Computed values

Al1 As2 B1 (#115), at 2 GPa by DFT-LDA → computed smallest valence-to-conduction band gap at the same k-point 0.599 eV
B2 Ga1 N2 P1 (#119), +1.2% biaxial strain in the (001) plane by r²SCAN → V/N 9.8 Å³/atom
Ge2 La1 Si2 (#164) by GGA-PBEsol → mass density 5.369 g cm⁻³, mean nearest-neighbor separation 2.574 Å, lattice parameter a 4.364 Å, c lattice constant 6.384 Å, average of the 4 shortest interatomic distances from the Si site 2.510 Å
C3 Hf2 Zr1 (#71), on the lattice of ZrTa2C3 by GGA-PBEsol → density of states within about 0.2 eV of the Fermi energy 0.141 states/eV per atom